## rhombohedral SrAu2Cu intermetallic (R-3m)
PBEsol results
bulk modulus B_0: 65 GPa

## orthorhombic BaPt2Cu2Au intermetallic (Cccm)
HSE06 results
bulk modulus B_0: 104 GPa

## orthorhombic Ag3Cu7 intermetallic (Pmmm)
PET-OMAD-S (machine-learned potential) results
bulk modulus B_0: 138 GPa

## orthorhombic SrYAgSSe2 (Cmcm)
PET-OMat-S+D3(BJ) (machine-learned potential) results
bulk modulus B_0: 55 GPa

## orthorhombic Rb2TeSe2 (Cmc21)
SG4 results
bulk modulus B_0: 17 GPa

## monoclinic La2Co2Ge2N (C2/m)
SevenNet-0 (machine-learned potential) results
bulk modulus B_0: 78 GPa

## Ru3Pt5 (P4/mmm)
PBEsol results
bulk modulus B_0: 307 GPa

## cubic cesium rubidium niobium nitride (CsRbNb2N4) (F-43m)
BEEF-vdW results
bulk modulus B_0: 94 GPa

## tetragonal CuAu3In8 intermetallic (P422)
r2SCAN results
bulk modulus B_0: 75 GPa

## SrCaTe4 (P4/nbm)
SevenNet-0 (machine-learned potential) results
bulk modulus B_0: 34 GPa

## hexagonal scandium telluride (Sc5Te3) (P63/mcm)
PET-OMAD-S (machine-learned potential) results
bulk modulus B_0: 74 GPa

## tetragonal HfCo2Al5 intermetallic (I4/mmm)
PET-OMat-S (machine-learned potential) results
bulk modulus B_0: 126 GPa